First-principles data

Si: the Si(001) surface with 2 Sn and 1 H added, structure 1b9fef / PBEsol / net change in energy since the start 0.06 eV